Calculated properties

C16H10 (P21/c, #14) by r2SCAN+rVV10 -> band-gap shift per unit pressure -172 meV/GPa, calculated band gap volume deformation potential 1.68 eV, calculated slope of the minimum direct gap vs. ln(V/V_0) 1.73 eV, modulus of hydrostatic compression 9.7 GPa
RbAg2AuS2 (C2/m) by r2SCAN+rVV10 -> band-gap shift per unit pressure -93.4 meV/GPa, calculated band gap volume deformation potential 1.46 eV, calculated slope of the minimum direct gap vs. ln(V/V_0) -0.98 eV, modulus of hydrostatic compression 15.7 GPa
CuO16S2Sb6 (P-1, #2) by r2SCAN+rVV10 -> band-gap shift per unit pressure -16.0 meV/GPa, calculated band gap volume deformation potential 0.69 eV, calculated slope of the minimum direct gap vs. ln(V/V_0) 0.37 eV, modulus of hydrostatic compression 43.4 GPa
monoclinic silver orthovanadate by r²SCAN -> band-gap shift per unit pressure -24.4 meV/GPa, calculated band gap volume deformation potential 1.51 eV, calculated slope of the minimum direct gap vs. ln(V/V_0) 0.58 eV, modulus of hydrostatic compression 61.9 GPa